Calculated properties

1. HfMoSi in Ima2: OFR2 computed band gap 0.0 eV
2. Ca2Rh3Li in R-3m: r2SCAN meta-GGA ρ 6.157 g/cm³, avg. NN distance r_NN 2.804 Å, a-axis lattice constant 5.322 Å, c lattice constant 13.05 Å, average distance from the Li site to its 6 nearest neighbors 2.664 Å